Calculated properties

GGA-PBEsol gives FrCs2I3Cl6 in C2/m a static k value of 8.8.
DFT-LDA gives TiCuZnGa in Pmmm (in the unit cell of TiAuZnGa) an electronic density of states near the Fermi level (within about 0.2 eV) of 0.772 states/eV per atom and an average Fermi velocity of 3.513 10⁵ m/s.
GGA-PBEsol predicts that ZnHgSn2O6 in R3 has a hole effective mass (harmonic mean over directions) of 1.725 mₑ, a VRH shear modulus G of 72.70 GPa, an E_Hill of 191.0 GPa, an elastic tensor component C11 of 300.7 GPa and an elastic tensor component C12 of 142.5 GPa.
HSE predicts that ZrNbV4 in F-43m (remark: without LO-TO splitting) has a maximum zone-center phonon frequency (no LO-TO splitting) of 246 cm⁻¹.
GGA-PBEsol gives SrPb5Si2Cl4 in C2/m (remark: doubtful: it relaxed to a cell whose proportions differ from the given one's by over 8%) a formation enthalpy of -0.61 eV/atom.
GGA-PBEsol predicts that Au2SbTe in P-6m2 has an atomic volume of 23.6 Å³/atom.
PET-OMat-S (machine-learned potential) predicts that RhNiCuGa in F-43m has a formation enthalpy of -0.32 eV/atom.
OFR2 predicts that YRu2Ga3 in P6/mmm has an electronic density of states near the Fermi level (within about 0.2 eV) of 1.054 states/eV per atom.
GGA-PBEsol predicts that GeC in R3m (in the unit cell of SiC) (remark: without LO-TO splitting) has a maximum zone-center phonon frequency (no LO-TO splitting) of 906 cm⁻¹.
r²SCAN gives IrPb2 in Fm-3m an atomic volume of 24.3 Å³/atom.
GGA-PBEsol predicts that Ta4Nb4NiPd3 in I4mm (P = 3 GPa) (remark: without LO-TO splitting) has a maximum zone-center phonon frequency (no LO-TO splitting) of 257 cm⁻¹.
optB86b-vdW predicts that CoPtGe in F-43m has an atomic volume of 14.9 Å³/atom.
HSE predicts that Ge2NiF6 in P-3 has a hole effective mass (harmonic mean over directions) of 3.792 mₑ and a largest on-site spin moment of 1.813 μ_B.
HSE gives NiV2O6 in C2/m a theoretical electronic band gap of 3.75 eV.
MACE-MPA-0 (machine-learned potential) gives Ni7Zn in Fm-3m a formation enthalpy of -0.05 eV/atom.
rev-vdW-DF2 predicts that SrGa2S4 in I422 has a formation enthalpy of -1.25 eV/atom.
AM05+SOC predicts that PdNi2Zn in P4/mmm has a net magnetization of 0.29 μB/atom.
HSE predicts that AgCNS in R3m (ε = +1.5% along [1-100], all other strain components zero) has a theoretical minimum direct band gap of 3.784 eV.
r²SCAN predicts that C16 Zr2Ni in I4/mcm has an electronic density of states near the Fermi level (within about 0.2 eV) of 0.948 states/eV per atom.
WC gives Zr2TiAuN in P4/mmm (in the unit cell of Zr2VAuN) an electronic density of states near the Fermi level (within about 0.2 eV) of 0.824 states/eV per atom, a spin polarisation in the vicinity of the Fermi level of -8.54 % and a largest on-site spin moment of 0.247 μ_B.
PBEsol+DMFT gives CrAuSe4 in P2/m a largest local d moment surviving at long times in the paramagnet of 3.251 μ_B and a maximum equal-time d-shell moment of 3.471 μ_B.
r2SCAN+SOC gives In4B2As3Sb3 in P3m1 a formation enthalpy of 0.23 eV/atom.
GGA-PBEsol predicts that CaRuCu2 in R3m has a B_0 of 77 GPa.
GGA-PBEsol predicts that In3VO4 in Imm2 has an atomic volume of 17.9 Å³/atom.